| Formula | Symmetry | Case | Functional | Remark | Result |
|---|---|---|---|---|---|
| amorphous In-Ga mixed oxide with a molar In-to-Ga ratio of 1:1 | - | In atom (bonded to 5 O and 1 H; to 5 O without the defect; 1.99 Å from the defect) at an O vacancy holding one H (charge -1; as H on metal; the missing O was bonded to 1 In and 2 Ga; nearest metals Ga at 1.6 Å, Ga at 1.6 Å, In at 2.3 Å, In at 3.4 Å and Ga at 3.6 Å) | r2SCAN | not checked against measurements; a learned potential made the glass; metals trap two of the electrons, and in HSE06 such forms are almost never as stable as charge +1; without the cell's charged background, about 0.2 eV higher per unit of positive charge; with the core hole its sign may differ | initial-state In 1s binding-energy shift (relative to its element's mean in the defect-free film) 0.21 eV; initial-state In 1s binding-energy shift (relative to the same atom without the defect) -0.23 eV |
| Hf2Si2O5N2 in the amorphous state | - | reaction Hf-O + H2 → Hf-H + H-O of one molecule with one Hf-O bond, at one 2.17 Å bond picked as typical, with the attacked Hf bonded to 6 O and 1 N, and the leaving O to 1 Si and 2 Hf at angles of 98° and 121° to the bond | PBE0-D3(BJ) on r2SCAN+rVV10 geometries | barely checked against measurements; a learned potential made the glass; other bonds change too; probably about 0.2 eV too low, to judge by coupled cluster on molecules; the search is unsure in glasses with a metal; the attacked bond doesn't fully break | transition-state energy (relative to the free gas and the empty glass) 1.70 eV |
| α-aluminum(III) oxide | R-3c | Ge substitutional on Al paired with an Y substitutional on Al, in its lowest form at each charge | HSE06 | not checked against measurements | relaxation volume (charge +1, Fermi level at the valence band top) 14.0 Å³; relaxation volume (charge +1, Fermi level at the conduction band bottom) 22.2 Å³; slope of the formation energy with tensile biaxial strain in the (001) plane (charge +1, Fermi level at the valence band top) -385 meV/%; slope of the formation energy with tensile strain under uniaxial stress along [100] (charge +1, Fermi level at the valence band top) -135 meV/% |
| cubic diamond (carbon) | - | substitutional O, net spin 1 μB at charge +1 and 0 μB at charge 0 | HSE06 | the spin is unsure; may be a broken-symmetry spin state; such values missed their lab check | relaxation energy (charge +1, from the geometry of charge 0) 0.75 eV; Huang Rhys factor (charge +1, from the geometry of charge 0) 9.2; effective phonon energy (charge +1, along the +1/0 configuration coordinate) 81 meV; relaxation energy (charge 0, from the geometry of charge +1) 0.91 eV; Huang Rhys factor (charge 0, from the geometry of charge +1) 12; effective phonon energy (charge 0, along the +1/0 configuration coordinate) 78 meV |
| Mo(C6H6)* → Mo* + C6H6* on the Si-terminated (110) surface of Mo5Si3 | - | - | rev-vdW-DF2 | this method missed its lab check; only an estimate, as no saddle converged | activation barrier from the adsorbed reactant 2.54 eV |
| NH/TiN(111) (1 ML, bulk-continuation N sites) | - | surface N atom (bonded to H and 3 Ti, and to Zr of the adsorbate; 0.1 Å above the adsorbate-free surface's top heavy atom; one of 2 alike) beside the adsorbed product of the step N-H* + ZrCl4 → N-ZrCl3* + HCl, coverage 1.08 per nm² | r2SCAN on r2SCAN+rVV10 geometries | an idealized termination; the product may have lower forms | Bader charge of N (ground state) -1.59 e; Bader charge of N (with the core hole, counting its charge) -1.40 e |
| Ru(0001) with a quarter monolayer of atomic oxygen adsorbed at hcp hollows in a (2×2) arrangement | - | C atom (bonded to 2 H, C and Si) of intact adsorbed (3-aminopropyl)triethoxysilane, coverage 0.57 per nm² | r2SCAN on r2SCAN+rVV10 geometries | - | Bader charge of C (ground state) -0.72 e; Bader charge of C (with the core hole, counting its charge) -1.40 e; adsorbate's gain of Bader electrons with the core hole (which overstates the charge transfer) 0.33 |
| reaction NH2* + O* → NH* + OH* on Al/Cu-terminated θ-CuAl2(101) | - | - | harmonic transition-state theory on RPBE//rev-vdW-DF2 | - | log10 of the forward rate constant in s⁻¹ (200 °C, per site at unit coverages) -1.9; log10 of the forward rate constant in s⁻¹ (300 °C, per site at unit coverages) 0.6; log10 of the forward rate constant in s⁻¹ (400 °C, per site at unit coverages) 2.4; log10 of the backward rate constant in s⁻¹ (300 °C, per site at unit coverages) 4.1 |
| aqueous oxidation of the Ge-Ge bond of GeH3-GeH3 (a cluster model of germanium) by H2O2 | - | 3 further explicit waters, etchant at 1 mol/L, one-step oxidation | ωB97M-V/C-PCM//B3LYP-D4 | this method missed its lab check | Gibbs energy of the transition state relative to the separated reactants (2 Ge-O bonds form, Ge-Ge breaks and O-O breaks, 25 °C) 174.0 kJ/mol |
| bimolecular gas-phase exchange Mo(CH3)Cl3 + Al(CH3)3 → Mo(CH3)2Cl2 + Al(CH3)2Cl | - | - | ωB97X-D3(BJ) | - | reaction entropy at 298 K and 1 bar 8.9 J/(mol K); zero-point contribution to the reaction enthalpy 0.3 kJ/mol |
| Ge (germanium) | - | interstitial Pt, neutral | r2SCAN + T-matrix | not checked against measurements | lowest resonant phonon-scattering frequency (sharp or broad, from the scattering phase shifts) 1.2 THz |
| bare iridium (111) substrate | - | band of the skeletal bend at CH bonded to two C and Ru (the lower in wavenumber of 2 such; 3 modes per cell) at the reacting site after the step Ru(EtCp)2 → C14H17Ru* + H* (Ru(EtCp)2 dissociates at a C-H bond of an ethyl's CH3), 1.0 nm² cell | rev-vdW-DF2 | such values missed their lab check in r2SCAN+rVV10; the product may have lower forms | harmonic wavenumber (intensity-weighted mean) 579 cm-1 |
| Si2N2O (disilicon dinitride oxide) | - | knocked-on nitrogen atom, sinoite structure, axes c < b < a, bonded to 3 Si, 200-atom cell at 0 K, kicked about 3° off [100], 59° from pointing at a bonded neighbour, on a line that passes 1.1 Å from the O atom 2.5 Å ahead, one trajectory after a recoil of 18.8 eV | r2SCAN | not checked against measurements | potential energy over the perfect crystal's (at the trajectory's highest frame) 15.36 eV |
| (11-20)-oriented GaN surface, otherwise free of adsorbates | - | reaction H2O(g) + Cl* → OH* + HCl(g) (exchange with a surface group; the molecule's H atom bonds to the surface group's Cl atom, and the rest of the molecule stays on the surface) at a surface Ga atom, a neighbouring N bears H, 1.14 nm² cell | HSE06-D3(BJ)//r2SCAN+rVV10 | not checked against measurements; no saddle was found; the barrier may be largely the molecule's release from another site | activation barrier (from the adsorbed state) 2.36 eV |
| monoclinic zirconium(IV) oxide | - | Al substitutional on Zr paired with a N substitutional on O, charge +1, spin 1/2, on the O site with 3 Zr at a mean 2.09 Å, about C1 symmetry, nucleus: Zr with 7 O at 2.01 to 2.37 Å, 2.97 Å from the atom with the most spin | r2SCAN on HSE06 geometries | this charge is never the stable one; the isotropic part lacks core polarization; in a test radical the isotropic part was over 25% off the all-electron value | axial ⁹¹Zr hyperfine coupling b (A∥ = a + 2b) -1.82 MHz |
| gas-phase dissociative ionization e⁻ + AlMe2(OtBu) → AlMe(OtBu)⁺ + CH3 + 2 e⁻ | - | - | CCSD(T)//ωB97X-D3(BJ) | not checked against measurements | thermochemical threshold energy at 0 K 9.73 eV |
| amorphous In-Zn mixed oxide with a molar In-to-Zn ratio of 1:1 | - | O atom (bonded to 3 In and 1 Zn; 2.89 Å from the defect) at an O vacancy (charge +2; the missing O was bonded to 2 In and 2 Zn; nearest metals In at 2.1 Å, In at 2.2 Å, Zn at 2.4 Å, Zn at 2.7 Å and Zn at 3.3 Å) | r2SCAN | not checked against measurements; a learned potential made the glass; without the cell's charged background, about 0.2 eV higher per unit of positive charge; with the core hole its sign may differ | initial-state O 1s binding-energy shift (relative to its element's mean in the defect-free film) -0.04 eV; initial-state O 1s binding-energy shift (relative to the same atom without the defect) 0.31 eV |
| near-interface H interstitial in the o-Hf0.5Zr0.5O2(100)/a-Al2O3 stack | - | 5.4 Å into the amorphous Al2O3 from interface 2, bonded to 1 O at charge +1, bonded to 2 Al at charge -1 | HSE06 | one site in one model; shallow levels aren't counted; its depth differs with its charge | stable charge with the Fermi level at the VBM of orthorhombic Hf0.5Zr0.5O2 1 e; stable charge with the Fermi level at the CBM of orthorhombic Hf0.5Zr0.5O2 -1 e |
| 4H-carborundum | P63mc | Mg substitutional on Si paired with antisite Si on the C sublattice, 4H polytype, charge 0, on the Si site with 4 C at 1.88 to 1.89 Å and the C site with 4 Si at 1.89 Å, atom: C with 3 Si at 1.82 to 1.88 Å and 1 Mg at 2.02 Å, 2.0 Å from the defect | PBEsol ΔSCF on r2SCAN geometries | such values missed their lab check | core-level C 1s binding-energy shift (relative to the same site in the perfect crystal) -0.92 eV; core-level C 1s binding-energy shift (relative to the mean over C's sites in the perfect crystal) -0.95 eV |
| monoclinic hafnium(IV) oxide | - | Sr substitutional on Hf paired with interstitial Cu, charge +2, spin 1/2, about C1 symmetry, nucleus: Cu with 4 O at 1.81 to 1.83 Å and 2 Hf at 2.58 to 2.59 Å, part of the defect, 3.7 Å from the atom with the most spin | r2SCAN on HSE06 geometries | transition-metal guests' couplings missed their lab check | isotropic ⁶³Cu hyperfine coupling a -0.70 MHz; axial ⁶³Cu hyperfine coupling b (A∥ = a + 2b) -0.32 MHz |
| MgO (magnesium monoxide) | - | Li substitutional on Mg, charge +1, spin 1, about Cs symmetry, nucleus: O with 5 Mg at 2.07 to 2.11 Å and 1 Li at 2.09 Å, 2.97 Å from the atom with the most spin | r2SCAN on HSE06 geometries | HSE06, which gave the structure, may spread the hole too far; in a test radical the isotropic part was over 25% off the all-electron value | isotropic ¹⁷O hyperfine coupling a -4.82 MHz; axial ¹⁷O hyperfine coupling b (A∥ = a + 2b) -4.72 MHz |
| Rh (elemental rhodium) | Fm-3m | unsupported 3.08-nm-thick nanosheet with (111) faces, made, 14 atomic layers, with 8 H atoms/nm² adsorbed in an ordered layer on the top face | r2SCAN | not checked against measurements; magnetic here, unlike the bulk, perhaps spuriously | adsorption energy per H atom (against ½ H2, negative if bound, without zero-point energy) -0.57 eV |
| the reaction SiH4* → SiH3* + H* on Ni/Si-terminated NiSi(111) precovered with 1.7 CH2CHCH2 per nm² | - | 1.16 nm² cell | RPBE//rev-vdW-DF2 | it binds differently on the clean surface; the clean surface's value is doubtful | energy of the transition state less that on the clean surface, both relative to the gas 0.00 eV |
| amorphous In-Ga-Zn oxide (In:Ga:Zn = 10:1:1) | - | O atom (bonded to 4 In at 2.10 to 2.28 Å), defect-free, quenched sample 7 | r2SCAN with semicore states | such values missed their lab check; a learned potential made the glass | quadrupole coupling C_Q of ¹⁷O 1.64 MHz |